According to DFT-HSE06, Nd₄B₄O₁₁F₂ [C2/c, No. 15] (remark: 4f levels left out) has a calculated electronic band gap of 6.84 eV. According to DFT-r2SCAN, Ca9In3N2 [P-3m1] has a calculated electronic band gap of 0.05 eV. At the DFT-r2SCAN level, Mg₃Pd₂PtGa₃ [P6̄2m, No. 189] shows a N(E_F) with SOC of 0.26 per eV per atom. At the DFT-r2SCAN level, Ca₂AgGa₇ [P4mm, No. 99] shows an Ag 4d orbital occupancy per atom of 9.7, an occupied Ag 4d band centre relative to E_F of -5.58 eV, a Ga 4s orbital occupancy per atom of 1.1, an occupied Ga 4s band centre relative to E_F of -6.60 eV, a Ga 4p orbital occupancy per atom of 2.3 and an occupied Ga 4p band centre relative to E_F of -3.51 eV. At the r2SCAN+rVV10 level, Ca₂SnBi₄ [I4/mmm, No. 139] shows an average volume of calcium atoms by Bader partitioning of 15.5 Å^3, an average volume of tin atoms by Bader partitioning of 29.9 Å^3 and an average volume of bismuth atoms by Bader partitioning of 40.2 Å^3. At the DFT-r2SCAN level, Li₂Zn(CO₃)₂ [R3̄, No. 148] shows an E_f of -1.80 eV/atom. According to DFT-r2SCAN, CaIrZn11 [C2/m] has a D(E_F) of 0.36 per eV per atom. At the r2SCAN shifted to the HSE06 gap level, Ge₂ON₂ [Cc, No. 9] shows a direct absorption onset at α = 1 μm⁻¹ of 4.48 eV, a calculated onset energy in excess of the band gap E_g of 0.40 eV, a direct absorption onset at α = 10 μm⁻¹ of 5.35 eV, an absorption coefficient at 589 nm from direct transitions of 0.00 per μm and a limiting efficiency of a 0.5-micrometre-thick solar cell based on the direct absorption spectrum of 0.0 %.